Simulation summary

MoSi2 (No. 180), C40-type, sheared along [-12-10] on the (0001) plane, remaining stresses relaxed to zero; RPBE (remark: treated as a metal, though r2SCAN gives it a small gap); Cauchy shear stress at 19.2% shear strain: 22.8 GPa; Cauchy shear stress at 20.1% shear strain: 23.2 GPa; Cauchy shear stress at 21% shear strain: 23.0 GPa; Cauchy shear stress at 21.4% shear strain: 21.2 GPa; Cauchy shear stress at 21.9% shear strain: 14.2 GPa; Cauchy shear stress at 22.8% shear strain: 11.9 GPa
LiF (Fm-3m), in shear on (111) along [11-2], other stresses relaxed; RPBE (remark: past the first instability in r2SCAN); Cauchy shear stress at 42% shear strain: 6.43 GPa
Ag (No. 225), sheared along [001] on (110), cell otherwise free to relax; RPBE; Cauchy shear stress at 1.4% shear strain: 0.47 GPa; Cauchy shear stress at 3.5% shear strain: 1.18 GPa; Cauchy shear stress at 7% shear strain: 2.38 GPa; Cauchy shear stress at 10.5% shear strain: 3.47 GPa; Cauchy shear stress at 14% shear strain: 4.36 GPa
NbN (No. 225), sheared along [001] on (110), cell otherwise free to relax; r2SCAN (remark: in r2SCAN the structure is unstable, or nearly so, even before it's strained; past the peak, where the crystal may have given way); Cauchy shear stress at 49% shear strain: 57.2 GPa